crystal  method  unscreened free-carrier plasma energy ħω_p [eV]  energy of the lowest-lying plasmon [eV]  solar absorptance of an opaque sample [%]  T_lum (film thickness 10 nm) [%]  avg. Im ε_inter for λ from 800 to 2500 nm
antiperovskite La3SnC  DFT-r2SCAN  2.99  7.09  54  31  18